We ran DFT (PBEsol) on Cl substituting for At in Ca2AgO6At [R3] (1 in 4) and found that its calculated maximum bandgap in the neighbourhood of the Fermi energy is 1.271 eV and its calculated E_gap (HOMO-LUMO) is 0.000 eV.

We ran PET-MAD-S 1.6 (machine-learned potential) on the (0001) surface of Ca3WN3 [P63/m] (10.0 Å film) and found that its specific surface energy is 0.79 J/m^2.

We ran MACE-MPA-0 (machine-learned potential) on orthorhombic Pu2Pt [Pnma, orthorhombic] and found that its cell volume per atom is 24.7 Å³/atom.

When monoclinic Cr3Pd7(010) [C2/m, monoclinic] (7.7 Å thick film) is calculated with PET-OMat-S (machine-learned potential) (remark: not the ground state), the specific surface energy is 1.69 J/m^2.